Simulation summary

r2SCAN gives Ca3Pt2Ga2(100) surface (Pbcm) a work function of 2.86 eV. r2SCAN predicts that Mn2Zn5 (C2/c) has a formation energy of -0.06 eV/atom. r2SCAN+rVV10, against HSE06's band edges predicts that O at the H position (O_H) in AcH2I (P-3m1) has a defect's donor level, below the conduction-band bottom of 2.04 eV, a defect's acceptor level, above the valence-band top of 1.48 eV and a defect's deepest level, from the nearer band edge of 1.48 eV. r2SCAN predicts that Y2Ga7 (P-3m1) has a mean energy of a set of vacancies of 0.34 eV.